r²SCAN+rVV10 gives tetragonal Ca₃GeO₅ (P4/ncc, no. 130) a density of 3.58 g/cm³, a ΔE vs. competing phases of 38 meV/atom and a cohesive energy (E_coh) of 5.68 eV/atom. When Ca3GeO5 (triclinic, P-1) is measured, the density is 3.55 g/cm³. DFT-HSE06 gives triclinic CsSe₄S₅ (P1̄, no. 2) a computed smallest valence-to-conduction band separation at the same k-point of 1.98 eV. DFT-HSE06 gives CuZnAl2GeSi2BN8 (P2) a mean atomic volume of 10 Å3/atom. DFT-r2SCAN predicts that cubic MnOs (Pm3̄m, no. 221) has a density of 15.13 g/cm³, a cohesive energy (E_coh) of 5.73 eV/atom and a total DOS at the Fermi energy of 0.431 per eV per atom.